{"compound": "Nb4Ge2BC", "space_group": "No. 149", "method": "DFT (PBEsol)", "density of states N(E) averaged over approximately EF ± 0.4 eV [states/eV per atom]": 0.410}